Computed values

Rh2Cd2B(010) (Cmcm) | DFT-r2SCAN | γ_surf 0.87 J/m^2
SrCa7Ta12O38(0001) (R3) | DFT-r2SCAN | γ_surf 1.00 J/m^2
Sc2Hf3N4 (P-3m1) | DFT-r2SCAN | largest local moment 0.12 μ_B | μ_0M 0.00 T | absolute value of the spin polarization at E_F 0.00 % | energy by which FM order is favored over the best competing order -17 meV per magnetic atom
Ni2Co3O8 (Imm2) | DFT-r2SCAN | calculated direct gap E_g^dir 0.34 eV
AgZn2InS4 (I-4) | DFT-r2SCAN | shear modulus 24 GPa | elastic modulus 65 GPa
Cs2Gd6N2Te7 (C2/m) | r2SCAN+rVV10 | shear modulus 17 GPa | elastic modulus 43 GPa
Cu2InBS4 (I-4) | DFT-HSE06 | mean atomic volume 17.7 Å³/atom
Co2Ni3 (I4/mmm) | DFT-r2SCAN | shear modulus 96 GPa | elastic modulus 251 GPa [lab value: Co0.4Ni0.6 (alloy, Fm-3m): Young's modulus = 199.07 GPa (film, electrodeposited)]